Calculated properties

Ba₃RuFe₂O₉ (P3̄m1), neutral Fe vacancy, 30-site supercell, all Δμ = 0 relative to the elemental phases by r2SCAN+rVV10 → E_form 4.62 eV